{"formula": "monoclinic HfO2(-111) with hydroxyl coverages of 2.3 OH/nm² (terminal) and 2.3 OH/nm² (bridging)", "case": "reaction OH* + CF3COOH → O2CCF3* + H2O (surface group's replacement), 1.31 nm² slab cell", "xc": "r2SCAN+rVV10", "length of the new Hf-O bond in the product [Å]": 2.24}